formula; space group; case; method; cubic forces at classical thermal displacements percent of harmonic; four phonon percent of heat carrying phonons scattering; tunnelling percent of conductivity
Sr5Bi3F; I4/mcm; at 300 K; r²SCAN+rVV10; 19; 14; 19